compound & space group & case & theory & remark & result \\
\hline
the product complex of the gas-phase ligand exchange TiF4 + Al(N(CH3)2)3 → Ti(N(CH3)2)F3 + Al(N(CH3)2)2F & - & singlet & ωB97X-D3(BJ) & - & d(Ti–F) for the bond broken by the reaction 3.65 angstrom; Ti-F MBO (bond broken on reaction) 0.00; d(Al–N) for the bond broken by the reaction 3.43 angstrom; Al-N MBO (bond broken on reaction) 0.00; r_Ti–N (bond formed during the reaction) 1.83 angstrom; Mayer bond order of the Ti–N bond formed in the reaction 1.27 \\
AlN in the flat-layer P6_3/mmc-type hexagonal structure (planarity imposed), 25% of cation sites occupied by Sc & - & Al$_{36}$Sc$_{12}$N$_{48}$ SQS supercell, one configuration, coherent with wurtzite (0001) at +1% biaxial strain & HSE06 on r²SCAN+rVV10 geometries & not checked against measurements & total energy relative to the wurtzite-structure film 214.2 meV per formula unit \\
gas-phase dissociative electron attachment e⁻ + ZrCp(NMe2)2 → ZrCp(NMe2) + NMe2⁻ & - & - & B2GP-PLYP-D3(BJ)//ωB97X-D3(BJ) & not checked against measurements & thermochemical threshold at 0 K 3.48 eV \\
zircon-type HfSiO$_4$ & - & ($\mathrm{P_{Si}}$–$\mathrm{H_{i}}$) defect complex, ground-state structure at each charge state q & r2SCAN & the pair may not be bound; not checked against measurements & transition level ε(0/2+) measured from the VBM 3.35 eV; ∂(ε(+2/0) − E$_{VBM}$)/∂P -3 meV/GPa; pressure coefficient of the depth of the (+2/0) charge transition level below the conduction band edge 28 meV/GPa \\
OH-terminated α-cristobalite SiO$_2$(101) with 4.9 single Si-OH groups per nm² & - & band of the Hf-O stretch of OH bonded to Hf (mixed with the motion of the slab's own bonds; the highest in wavenumber of 3 such; one mode per cell) at the reacting site before the step Hf-O-H* + SiCl4 → Hf-O-SiCl3* + HCl (earlier: HfCl4 binds at O-H and loses Cl as HCl, then H2O replaces the grafted group's Cl with OH, releasing HCl (three times)), slab model with a cell area of 1.6 nm² & r²SCAN+rVV10 & such values missed their lab check in r2SCAN+rVV10; less sure, as it couples to atoms that were held & band position (harmonic approximation) 702 1/cm; ω$_{harm}$ (D in place of H) 677 1/cm \\
isolated neutral C–Na atom pair & - & classical trajectories on the repulsive branch of the lowest potential curve found, at the stated c.m. energy & scalar-relativistic LDA & not checked against measurements & transport cross-section σ$_{tr}$ at E = 100 eV 1.49 Å²; transport cross-section σ$_{tr}$ at E = 300 eV 0.768 Å²; transport cross-section σ$_{tr}$ at E = 1000 eV 0.312 Å²; transport cross-section σ$_{tr}$ at E = 3000 eV 0.105 Å² \\
NH$_2$/NH-terminated amorphous Si$_3$N$_4$ (4.3 NH$_2$/nm², 4.3 NH/nm²) & - & reaction N-H* + HfI4 → N-HfI3* + HI at a full inhibitor layer of butanal (bound by butanal → C4H8O*; 0.9 per nm²), 1.16 nm² periodic slab model & HSE06-D3(BJ)//r²SCAN+rVV10 & not checked against measurements; its edge-sharing tetrahedra may be unusually reactive; one patch of a glass that a learned potential made; other bonds change too; the slab has a lower form & reaction energy to the adsorbed products, relative to the separated reactants -2.48 eV; overall energy change of reaction from isolated reactants to isolated products -1.35 eV \\
the gas-phase dissociative ionization e⁻ + CF3SF5 → SF5⁺ + CF3 + 2 e⁻ & - & parent molecule: trifluoromethylsulfur pentafluoride & r²SCAN-D4//ωB97X-D3(BJ) & not checked against measurements & thermochemical threshold at 0 K 12.30 eV \\
oxygen interstitial (O_i) in a-In-Ga-Zn-O with In:Ga:Zn = 1:3:6 & - & at a site where it rests at charge 0 as a peroxide ion, with O bonded to Ga at 1.95 Å, Zn at 2.00 Å, Zn at 2.23 Å, and O bonded to In at 2.31 Å, In at 2.36 Å & HSE06 & a learned potential made the glass; not checked against measurements, and a related check on crystals missed; the RPA puts such levels lower in energy; one site in one model; includes a lasting rearrangement of the glass & transition level ε(2−/0) measured down from the CBM 1.21 eV \\
gas-phase dissociative ionization e⁻ + InMe2(nPr) → InMe2 + nPr⁺ (rearranged) + 2 e⁻ & - & - & ωB97M-V//ωB97X-D3(BJ) & not checked against measurements & thermochemical threshold at 0 K 9.64 eV \\
adsorption system BH$_2$OC(CH$_3$)(CHC(CH$_3$)(O)) on iridium (111) & - & - & optB88-vdW//rev-vdW-DF2 & the same calculation in rev-vdW-DF2 missed its lab check; some starts fell apart, so it may be short-lived & chemisorption or physisorption energy (negative if bound) -1.89 eV; formation energy (gas-phase reference states: BH$_3$, H$_2$O, CH$_4$, H$_2$) 1.59 eV \\
TaN & P$\bar{6}$m2, No. 187 & vacancy-assisted Ni migration, substituting for N, as a complex with a vacant N site & r2SCAN & this method missed its lab check; may not be converged with the cell's size & activation energy for diffusion with a frozen-in vacancy concentration 2.19 eV \\